{"formula": "BeAl2Se4", "sg": "Fd-3m", "xc": "DFT-PBEsol", "net magnetic moment μ [Bohr magnetons per atom]": 0.00}